Simulation summary

compound  method  remark  formation energy (against Ru(s), HF(g), PH3(g) and H2(g)) [eV]
RuH(PF₂)(PF₃)(ads) on Ru(0001)  optB88-vdW//rev-vdW-DF2  the same calculation in rev-vdW-DF2 missed its lab check  -5.28